Simulation summary

When the SnNbTa(100) surface [I4mm] (8.8 Å thick) is calculated with DFT (LDA) (remark: doubtful: it includes the strain energy of another functional's geometry), the surface energy is 2.3 J/m².